Calculated properties

glassy InGaZnO$_4$, In atom (bonded to 6 O; 3.62 Å from the defect) at interstitial H (charge -1; as H on metal; nearest metals Zn at 1.7 Å, Ga at 1.7 Å, Ga at 3.1 Å, In at 3.4 Å and In at 3.4 Å) / DFT-r2SCAN (remark: not checked against measurements; a learned potential made the glass; usually not the lowest form at this charge; includes a lasting rearrangement of the glass; without the cell's charged background, about 0.2 eV higher per unit of positive charge; with the core hole its sign may differ) / initial-state In 1s core-level shift (CLS) from the mean In binding energy in the defect-free film -0.21 eV / initial-state In 1s core-level shift (CLS) from the same atom's binding energy in the pristine structure 0.00 eV